DFT results

1. ZnTe (zinc telluride) [#216], in shear on (111) along [1-10], other stresses relaxed: r2SCAN smallest zinc–tellurium separation at maximum stress between atoms that were neighbours at zero strain 2.62 angstrom, max. Zn-Te interatomic distance at max. stress (zero-strain neighbor list) 2.81 angstrom
2. vapor-phase conversion of CoH(PF3)3 into CoH2(NH2)(PF3)3 via NH3 oxidative addition: ωB97X-D3(BJ) activation entropy at 298 K and 1 bar (from separated reactants, quintet path) -122.1 J/(mol K), zero-point contribution to the activation enthalpy (from separated reactants, quintet path) -16.7 kJ/mol
3. a shorted capacitor of wurtzite Al0.67Sc0.33N (0001) between W(110) electrodes, 10 cation planes thick, ordered alloy with zigzag chains of the rarer cation, bcc W strained to fit the film, abrupt single-domain model: PBEsol on r²SCAN+rVV10 geometries (remark: the same calculation in r2SCAN+rVV10 missed its lab check; includes any change in the interface's bonding) Φn(P away from electrode) − Φn(P toward electrode) -0.47 eV
4. Ti2AlC [#194], one P atom captured by the Ti monovacancy, P next to 5 Ti and 7 Al, one Al atom moved from its own site to a site of Ti, including the vacancy's formation, P taken from P2 gas, removed Ti referred to the pure element: RPBE on rescaled r²SCAN geometries (remark: not checked against measurements) dissolution energy neglecting zero-point vibrations 0.61 eV, ZPE-corrected solution energy (ZPE from r2SCAN) 0.61 eV
5. baddeleyite (zirconia), iridium on the zirconium site, charge -3: r2SCAN (remark: such values missed their lab check) oxygen 1s initial-state core-level shift (CLS) in binding energy with respect to the pristine crystal, for the one atom with the lower value among 2 inequivalent types 2.0 Å from the center of the defect -0.37 eV, O 1s BE shift vs. defect-free bulk in the initial-state approximation (single atom 2.0 Å from the defect centre, higher-valued of 2 environments at this distance) -0.07 eV, oxygen 1s initial-state core-level shift (CLS) in binding energy with respect to the pristine crystal, for the one atom with the lower value among 2 inequivalent types 2.2 Å from the center of the defect -0.42 eV, O 1s BE shift vs. defect-free bulk in the initial-state approximation (single atom 2.2 Å from the defect centre, higher-valued of 2 environments at this distance) -0.02 eV, O 1s binding energy shift relative to defect-free bulk in the initial-state approximation (single atom 2.6 Å from the defect centre) -1.10 eV, O 1s binding energy shift relative to defect-free bulk in the initial-state approximation (single atom 2.7 Å from the defect centre) -1.03 eV
6. Ga vacancy-H complex in the near-interface region of Si3N4 on polar faces of Al0.25Ga0.75N, 3.2 Å into the Al0.25Ga0.75N from interface 1, the metal face, (0001), of Al0.25Ga0.75N against Si3N4: TASK (remark: one site in one model; a metastable level in HSE06; the defect moves or rebonds away from this site; includes a wider rearrangement of the stack; the same calculation in HSE06 missed its lab check) thermodynamic charge-state transition energy (+4/+3) from the valence band top of Al0.25Ga0.75N 0.30 eV, thermodynamic charge-state transition energy (+3/+2) from the valence band top of Al0.25Ga0.75N 0.03 eV
7. Si (silicon), germanium–selenium defect pair (Ge_Si–Se_Si), charge +1, spin 1/2, about C3v symmetry, nucleus: Ge with 3 Si at 2.37 to 2.38 Å and 1 Se at 2.66 Å, part of the defect and with the most spin: HSE06 (remark: probably depends on the cell's size) atomic spin population (Voronoi partitioning) 0.142 electrons, atomic s spin population ρs (PAW sphere) 0.005 electrons, site-projected net spin of p character (PAW sphere) 0.069 electrons
8. zinc-blende ZnS, aluminum–vacancy defect pair (Al_Zn–V_Zn), in its lowest form at each charge: HSE06 (remark: not checked against measurements) formation enthalpy change ΔHf of the defect (q = -1, EF = E_VBM) at -1.5% hydrostatic volumetric strain -70 meV, formation enthalpy change ΔHf of the defect (q = -1, EF = E_VBM) at +1.5% hydrostatic volumetric strain 53 meV, strain-induced change in formation energy of the defect in charge state -1 with the Fermi level at the valence band maximum, most favourable orientation, (001) biaxial strain of -2% -152 meV, strain-induced change in formation energy of the defect in charge state -1 with the Fermi level at the valence band maximum, most favourable orientation, (001) biaxial strain of +2% -63 meV, formation energy at -1% strain under [110] uniaxial stress relative to the unstrained crystal, charge state -1, energetically most favourable orientation, Fermi level at the valence band maximum -63 meV, formation energy at +1% strain under [110] uniaxial stress relative to the unstrained crystal, charge state -1, energetically most favourable orientation, Fermi level at the valence band maximum -18 meV
9. amorphous indium gallium oxide with an atomic In:Ga ratio of 1:1, O atom (bonded to 3 Ga; 3.87 Å from the defect) at interstitial H (charge -1; as H on metal; nearest metals In at 1.8 Å, In at 2.1 Å, Ga at 2.7 Å, In at 3.2 Å and Ga at 3.4 Å): LAK on r²SCAN geometries (remark: such values missed their lab check; a learned potential made the glass; usually not the lowest form at this charge; includes a lasting rearrangement of the glass) nuclear quadrupole coupling constant C_Q of ¹⁷O 3.42 MHz
10. InF3 (01-12) surface, reaction In(tfac)* + 2 F* → In vacancy + InF2(tfac)(g) (tfac = trifluoroacetylacetonate) at a top In atom (originally bonded to 6 F), 1.17 nm² cell: ωB97M-V//r²SCAN+rVV10 (remark: not checked against measurements) E_des(etch product) 4.47 eV
11. amorphous In-Zn oxide (In:Zn = 1:5), Zn atom (bonded to 4 O; 3.75 Å from the defect) at an O vacancy (charge +2; the missing O was bonded to 4 Zn; nearest metals Zn at 1.9 Å, Zn at 1.9 Å, Zn at 2.1 Å, Zn at 2.3 Å and Zn at 3.4 Å): r2SCAN (remark: such values missed their lab check; a learned potential made the glass; includes a lasting rearrangement of the glass) electric quadrupole interaction constant C_Q(⁶⁷Zn) 11.0 MHz, quadrupolar asymmetry parameter ηQ 0.74
12. amorphous Ga2O3, H atom (neighbours Ga at 1.69 Å (which has 3 O), Ga at 1.79 Å (3 O); nearest O at 2.66 and 2.82 Å) at an O vacancy holding one H (charge +1; as H on metal; the missing O was bonded to 3 Ga; nearest metals Ga at 1.7 Å, Ga at 1.9 Å, Ga at 2.8 Å, Ga at 2.9 Å and Ga at 3.2 Å): LAK on r²SCAN geometries (remark: such values missed their lab check, which had only other elements; a learned potential made the glass) ²H NMR quadrupolar coupling parameter C_Q 0.068 MHz, quadrupolar asymmetry parameter ηQ 0.37